Simulation summary

When Ga on Al's site next to interstitial H in alpha-Al2O3 [R-3c] (net spin 1 μB at charge 0 and 0 μB at charge -1) is calculated with HISS (remark: one charge is never the lowest (negative U); such values missed their lab check), the relaxation energy (charge 0, from the geometry of charge -1) is 2.36 eV, the Huang Rhys factor (charge 0, from the geometry of charge -1) is 50, the effective phonon energy (charge 0, along the 0/-1 configuration coordinate) is 42 meV, the relaxation energy (charge -1, from the geometry of charge 0) is 2.50 eV, the Huang Rhys factor (charge -1, from the geometry of charge 0) is 50 and the effective phonon energy (charge -1, along the 0/-1 configuration coordinate) is 45 meV.
When the germanium-vacancy pair (Ge(Al)–V(Al)) in AlN (aluminum nitride) (charge -1, spin 1/2, about Cs symmetry, nucleus: Ge with 4 N at 1.79 to 1.91 Å, part of the defect, 4.9 Å from the atom with the most spin) is calculated with r2SCAN on HSE06 geometries, the quadrupole coupling eQVzz/h of ⁷³Ge is 38.3 MHz and the net spin on the atom (in its Voronoi cell) is 0.001 electrons.
When AlSb (F-43m) with Zn replacing 3.12% of the Al atoms (5.4×10²⁰ cm⁻³) (ordered neutral dopants, r2SCAN+rVV10 lattice parameters of the pristine host, spin-orbit coupling neglected) is calculated with LAK on r2SCAN geometries (remark: not checked against measurements), the band velocity relative to the undoped band's (corrected for the array's band folding, at the Fermi surface) is 1, the spectral weight kept by the unfolded band (at the Fermi surface) is 91 %, the share of the band on Zn (at the Fermi surface) is 2.4 % and the share of the band on the replaced atom before doping (at the Fermi surface) is 0.5 %.
When an interstitial silicon atom (Si(i)) in normal spinel magnesium aluminate (μ_i = μ_i(pure element) for every species) is calculated with r2SCAN with HSE06 band edges (remark: a lower state may be missing; the guest may have taken a host atom's site; an unsure finite-size correction; not checked against measurements), the formation energy with Fermi level in mid gap is 4.22 eV and the most stable charge with Fermi level in mid gap is 4 e.
We ran HSE06 on the aluminum-nitrogen pair (Al(Ge)–N(O)) in α-quartz germanium dioxide (lowest formation energy configuration for each q) (remark: the supercell may bias an open shell's anisotropy; depends on the cell's size; its two charges lie on unlike sites or axes; not checked against measurements) and found that its transition level above the valence band top at a hydrostatic volume change of -1.5% (+1/0) is 2.214 eV, its transition level above the valence band top at a hydrostatic volume change of +1.5% (+1/0) is 2.105 eV, its transition level above the valence band top at -2% biaxial strain in the (001) plane (+1/0) is 2.141 eV, its transition level above the valence band top at +2% biaxial strain in the (001) plane (+1/0) is 2.145 eV, its transition level above the valence band top at -1% strain under uniaxial stress along [100] in the most favourable orientation (+1/0) is 2.187 eV and its transition level above the valence band top at +1% strain under uniaxial stress along [100] in the most favourable orientation (+1/0) is 2.181 eV.
We ran transition-state theory with Eckart tunneling on ωB97M-V//ωB97X-D3(BJ) on the oxidative addition Rh(CH2CHCH2)(CO)2(g) + GeH4(g) → RhH(CH2CHCH2)(GeH3)(CO)2(g) (remark: this method missed its lab check on rates; part of the path wasn't followed, so the barrier may be higher; may be far slower at low pressure) and found that its log10 of the reaction probability per collision (100 °C, high-pressure limit) is -5.9, its log10 of the reaction probability per collision (200 °C, high-pressure limit) is -5.6, its log10 of the reaction probability per collision (300 °C, high-pressure limit) is -5.4 and its log10 of the reaction probability per collision (400 °C, high-pressure limit) is -5.2.
We ran r2SCAN+rVV10 on Na-doped antipolar orthorhombic Pbca HfO2 with 6.25% Na on the cation sites and 4.69% charge-compensating O vacancies on the O sites (zero pressure, one Hf30Na2O61 SQS) and found that its effective coordination number of Na is 5.3, its mean bond length of Na is 2.326 Å, its effective coordination number of Hf is 6.5, its mean bond length of Hf is 2.120 Å, its effective coordination number of O is 3.4 and its mean bond length of O is 2.123 Å.
We ran r2SCAN on an O atom (bonded to 3 Ga at 1.86 to 1.91 Å) (the lower in coupling of 2 such) in amorphous In-Ga oxide (In:Ga = 1:5) (defect-free, quenched sample 8) (remark: such values missed their lab check; a learned potential made the glass) and found that its quadrupole coupling C_Q of ¹⁷O is 5.13 MHz and its field-gradient asymmetry η is 0.06.
We ran r2SCAN on an O atom (bonded to 1 In and 2 Zn; 3.44 Å from the defect) at interstitial H (charge -1; as a hydroxyl; nearest metals Ga at 2.3 Å, Ga at 2.4 Å, In at 2.8 Å, In at 2.8 Å and Zn at 2.9 Å) in amorphous 1:1:2 indium-gallium-zinc oxide (remark: not checked against measurements; a learned potential made the glass; it may ionize in a larger cell; metals trap two of the electrons, and in HSE06 such forms are almost never as stable as charge +1; includes a lasting rearrangement of the glass; without the cell's charged background, about 0.2 eV higher per unit of positive charge; with the core hole its sign may differ) and found that its initial-state O 1s binding-energy shift (relative to its element's mean in the defect-free film) is -0.53 eV and its initial-state O 1s binding-energy shift (relative to the same atom without the defect) is 0.01 eV.
When the reaction Co(CH2CHCH2)(CO)3* → Co(CH2CHCH)(CO)3* + H* on Si-terminated CoSi2(111) precovered with 2.7 N(CH3)2 per nm² (1.49 nm² cell) is calculated with rev-vdW-DF2 (remark: this method missed its lab check on clean surfaces' barriers; any barrier to entering the layer is left out), the energy of the transition state relative to the gas-phase reactant is -0.39 eV.
We ran r2SCAN+rVV10 on CH4 adsorbed on GaN(10-10), with one F on each top Ga and one H on each top N (coverage 1.01 per nm², intact) (remark: not checked against measurements) and found that its adsorption energy (negative if bound) is -0.24 eV.
When the gas-phase dissociative ionization e⁻ + LaH(OiPr)2 → LaH(OiPr) + OiPr⁺ (rearranged) + 2 e⁻ is calculated with B2GP-PLYP-D3(BJ)//ωB97X-D3(BJ) (remark: not checked against measurements), the thermochemical threshold energy at 0 K is 10.48 eV.
We ran HSE06 on the indium-magnesium pair (In(Ga)–Mg(Ga)) in β-gallium oxide [C2/m, #12] (charge 0, spin 1/2, on the Ga site with 6 O at a mean 2.00 Å and the Ga site with 6 O at a mean 2.00 Å, about C1 symmetry, nucleus: Ga with 6 O at 1.93 to 2.09 Å, 2.09 Å from the atom with the most spin) (remark: the isotropic part lacks core polarization) and found that its principal ⁶⁹Ga hyperfine value (smallest in size) is -40.5 MHz, its principal ⁶⁹Ga hyperfine value (middle in size) is -41.3 MHz and its principal ⁶⁹Ga hyperfine value (largest in size) is -41.8 MHz.
We ran RPBE on rescaled rev-vdW-DF2 geometries on Ga in place of one Si atom 5.4 Å below the Sc-terminated ScSi(010) surface (axes c < a < b) (remark: the same calculation in rev-vdW-DF2 missed its lab check on pure metals) and found that its substitution energy (Ga taken from gaseous GaH3 minus 3/2 H2, Si returned to solid Si) is -0.76 eV.
When the silicon-titanium pair (Si(N)–Ti(Si)) in beta-silicon nitride [P63/m, #176] (charge +2, spin 3/2, on the N site with 3 Si at a mean 1.74 Å, about Cs symmetry, nucleus: N with 3 Si at 1.74 to 1.76 Å and 1 Ti at 2.75 Å, 2.75 Å from the atom with the most spin, mean of 2 alike) is calculated with HSE06 (remark: the ground state is unsure), the principal ¹⁴N hyperfine value (smallest in size) is 4.33 MHz, the principal ¹⁴N hyperfine value (middle in size) is 4.62 MHz, the principal ¹⁴N hyperfine value (largest in size) is 6.37 MHz and the core-polarization part of the isotropic ¹⁴N hyperfine coupling is -0.34 MHz.
We ran RPBE on rescaled r2SCAN geometries on a free-standing 0.22 nm thick (110) film of Os2Al3 [I4/mmm] (1 atomic layer) and found that its largest atomic magnetic moment is 1.00 μB, its lowest atomic magnetic moment (negative if opposed to the largest) is 0.00 μB and its net sum of the atomic magnetic moments (per 5-atom cell) is 1.99 μB.
We ran HSE06 ΔSCF on r2SCAN+rVV10 geometries on an N atom (bonded to 2 H and C, and to Zn of the surface; donating an H bond to F) of intact adsorbed aniline on fluorinated wurtzite ZnO(10-10) (F coverage 11.9 nm⁻²) (surface coverage 0.75 nm⁻²) (remark: its lab check passed, but had no case like this; the surface is metastable, as it has a lower form; a bond of the surface opens) and found that its core-level N 1s binding energy (from the vacuum level of the adsorbate-free surface, calibrated to one measured line) is 407.26 eV.
When a bilayer of α-In2Se3-type In2S3 (fourfold side down) on α-In2Se3-type In2S3 (fourfold side up) sliding from AcBbA BcCaB to AcBbA CaAbC stacking (at -2% biaxial strain, sites lettered from the bottom, anions in capitals) is calculated with HSE06-D3(BJ) on r2SCAN+rVV10 geometries (remark: not checked against measurements; a layer's own planes slip at some shifts, so it may keep its form only by symmetry), the change in the electrostatic potential step (vacuum above minus below) is -20.5 mV and the switchable 2D polarization (half the magnitude of the change in the vertical dipole per area) is 0.091 pC/m.
We ran r2SCAN+rVV10 on polar orthorhombic (Pca21) ZrO2 with Mg on 6.25% of the cation sites and Nb on 12.5% of the cation sites (stress-free, one quasi-random Zr26Nb4Mg2O64 cell) (remark: not checked against measurements) and found that its lattice constant a is 5.255 Å, its lattice constant b is 5.027 Å and its lattice constant c is 5.061 Å.
When the reaction ZrF* → Zr* + F* on Al-terminated D023-ZrAl3(110) is calculated with optB88-vdW//rev-vdW-DF2 (remark: the same calculation in rev-vdW-DF2 missed its lab check), the activation barrier from the adsorbed reactant is 1.38 eV.
We ran r2SCAN+rVV10 on a Si atom (in H2ISi; bonded to 2 H and I, and to O of the surface) of reacted SiH2I2 (split into H2ISi (on O) and I (on Ti)) on hydroxylated anatase TiO2(001), with 4.7 terminal OH per nm² (coverage 0.78 per nm²) (remark: the real surface's full reconstruction is left out; other products may be lower) and found that its bond length Si-H is 1.47 Å, its bond length Si-I is 2.54 Å, its bond length Si-O (to the surface) is 1.61 Å and its height above the adsorbate-free surface's top heavy atom is 1.8 Å.
We ran r2SCAN+rVV10 on antipolar orthorhombic (Pbca) HfO2 with Gd on 6.25% of the cation sites and compensating vacancies on 1.56% of the O sites (clamped to the polar phase's (001) plane at 0% biaxial strain, in its own lowest orientation, one quasi-random Hf30Gd2O63 cell) and found that its effective coordination number of Gd is 6.9, its mean bond length of Gd is 2.317 Å, its effective coordination number of Hf is 6.7, its mean bond length of Hf is 2.129 Å, its effective coordination number of O is 3.4 and its mean bond length of O is 2.134 Å.
When Hf at the Σ3 (111)[1-10] symmetric tilt grain boundary of bcc Mo (solute on the Mo site 3.8 Å away from the interface plane, boundary area of 0.69 nm² per solute atom) is calculated with r2SCAN (remark: this method missed its lab check), the segregation energy from a substitutional site in bulk Mo (negative if bound) is 0.21 eV.
We ran r2SCAN on an As dangling bond (backed by one Al, one Ga and one In) near the interface of Al2O3 on As-terminated In0.5Ga0.5As(001) (1.1 Å into the In0.5Ga0.5As from interface 1, the upper As-terminated (001) face of In0.5Ga0.5As against Al2O3, total charge 0, reaction: As-H + H2O → As-OH + H2) (remark: one path at one site in one model; an end point may not be fully relaxed; may include a change elsewhere in the stack; the path dips below its end; not checked against measurements) and found that its reaction energy (final less initial state) is 1.18 eV.
When the surface reaction N2O_ads → NO_ads + N_ads on Ru(0001) with 9.8 × 10¹⁴ cm⁻² of preadsorbed CO (surface cell area 1.02 nm²) is calculated with r2SCAN+rVV10//rev-vdW-DF2 (remark: not checked against measurements), the reaction energy (each species adsorbed separately) is -1.77 eV.
When the nearest metal to an H on metal at an O vacancy holding one H (charge -1; with two electrons trapped on metals) in amorphous 1:2:1 indium-gallium-zinc oxide is calculated with LAK on r2SCAN geometries (remark: such values missed their lab check, which had only other elements; a learned potential made the glass; some sites may ionize in a larger cell; most sites are probably less stable than at charge +1), the size of the quadrupole coupling C_Q of ¹¹⁵In (mean over 4 sites where that is In) is 316 MHz, the size of the quadrupole coupling C_Q of ¹¹⁵In (lowest of 4 sites where that is In) is 187 MHz, the size of the quadrupole coupling C_Q of ¹¹⁵In (highest of 4 sites where that is In) is 409 MHz and the scatter (1σ) of the size of the quadrupole coupling C_Q of ¹¹⁵In (over 4 sites where that is In) is 93 MHz.
We ran transition-state theory on RPBE with r2SCAN+rVV10's prefactor on a single S atom adsorbed on Al(100) (remark: the same calculation in r2SCAN+rVV10 missed its lab check on barriers) and found that its rate per path of hopping in the easiest direction (25 °C) is 1.9e+09 s⁻¹, its rate per path of hopping in the easiest direction (100 °C) is 9e+09 s⁻¹, its rate per path of hopping in the easiest direction (250 °C) is 5.1e+10 s⁻¹ and its rate per path of hopping in the easiest direction (400 °C) is 1.3e+11 s⁻¹.
We ran B2GP-PLYP-D3(BJ)//ωB97X-D3(BJ) on the gas-phase dissociative electron attachment e⁻ + TeMe(NEt2) → Te(NEt2) + CH3⁻ (remark: not checked against measurements) and found that its thermochemical threshold energy at 0 K is 2.00 eV.
We ran RPBE on r2SCAN geometries on an additional magnesium atom in the amorphous Ni60Nb40 matrix (atom relaxed after insertion at the largest voids, unweighted mean over sites) (remark: not checked against measurements; a learned potential made the glass) and found that its solution energy (against bulk Mg) is 1.00 eV.
When interstitial Be in diamond cubic Si [Fd-3m] (charge +1, spin 1/2, about D3d symmetry, nucleus: Si with 4 Si at 2.35 to 2.36 Å, 3.56 Å from the atom with the most spin, mean of 2 alike) is calculated with PBEsol on HSE06 geometries (remark: the isotropic part lacks core polarization), the isotropic ²⁹Si hyperfine coupling a is -50.1 MHz and the axial ²⁹Si hyperfine coupling b (A∥ = a + 2b) is 0.01 MHz.
We ran HSE06 ΔSCF on an O atom (bonded to 1 H at 0.97 Å, 1 Ga at 1.91 Å and 1 Zn at 1.92 Å; bonded to the added H; 1.5 Å into the amorphous InGa3Zn2O8 from the interface) at Al on Ga's site with added H (charge +1; 1.4 Å into the amorphous InGa3Zn2O8 from the interface) in a stack of amorphous HfO2 on amorphous InGa3Zn2O8 (remark: atoms' shifts narrowly missed their lab check; one small model of the interface) and found that its core-level O 1s binding-energy shift (relative to the mean line inside the amorphous InGa3Zn2O8 without the defect) is 1.15 eV.
We ran PBEsol ΔSCF on r2SCAN+rVV10 geometries on an S atom (bonded to 2 H, and to Hf of the surface) of intact adsorbed H2S on fluorinated monoclinic HfO2(-111), with 18.3 F per nm² (coverage 0.76 per nm²) (remark: not checked against measurements; the surface is metastable, as it has a lower form; a bond of the surface opens) and found that its core-level S 2p3/2 binding-energy shift (relative to S bonded to 2 H in gaseous H2S) is 0.21 eV.